Simulation summary

At the rSCAN level, a tetragonal SrH4N2(110) slab (space group I41/amd) (7.7 Å film) shows an E_vac − E_VBM of 4.60 eV.